According to r²SCAN, Ir$_{2}$Os$_{2}$Li [P6$_{3}$/mmc] has a net magnetic moment μ of 0.00 μB per atom.
According to HSE, Y$_{2}$AgPSe$_{2}$ [P$\bar{3}$m1] has a theoretical E$_{gap}$ of 1.18 eV.
At the HSE06+D3 level, PbO (plumbous oxide) [Cmc2$_{1}$] shows a theoretical E$_{gap}$ of 2.18 eV. Experiment gives PbO (phase not stated) a band gap of 2.8 eV.
At the r²SCAN+rVV10 level, dolomite-type barium titanium borate shows a theoretical E$_{gap}$ of 2.92 eV.
At the r²SCAN+rVV10 level, TiSbTe$_{2}$ [R$\bar{3}$m] shows a mass per unit volume of 6.12 g/cm^3, an atomization energy per atom of 3.77 eV per atom and a DOS at the Fermi level of 0.418 per eV per atom.
According to the learned potential PET-OMATPES, at its own relaxed structure and not DFT's, PtFeNa$_{3}$O$_{5}$ [C2/m] has a MLIP-relaxed volume of 11.01 A^3/atom, a MLIP formation energy (MLIP-relaxed structures) of -1.437 eV per atom and a ΔE$_{MLIP}$ vs. competing phases (all phases MLIP-relaxed) of 38 meV atom⁻¹.
According to r²SCAN, Mn$_{2}$GeRuO$_{6}$ [R3] has a mass per unit volume of 5.99 g/cm^3, a ΔE vs. competing phases of 79 meV atom⁻¹ and an atomization energy per atom of 5.05 eV per atom.
At the r²SCAN level, CrCuSrF$_{7}$ [C2/c] shows a mass per unit volume of 3.99 g/cm^3 and an atomization energy per atom of 4.57 eV per atom.
According to r²SCAN, BeRe$_{3}$V$_{3}$Si$_{2}$ [P$\bar{6}$2m] has a mass per unit volume of 11.22 g/cm^3, an atomization energy per atom of 6.00 eV per atom and a DOS at the Fermi level of 0.30 per eV per atom.
At the r²SCAN+U level, Ni$_{3}$SrO$_{6}$ [C2/m] shows a mass per unit volume of 4.90 g/cm^3.
According to r²SCAN+rVV10, Si6C8N3F15 [P-3] has a ΔE$_{f}$ of -2.21 eV per atom.
According to GGA-PBE, SnRh$_{3}$LaS$_{2}$ [R$\bar{3}$m] has a theoretical smallest valence-to-conduction band separation at the same k-point of 0.19 eV.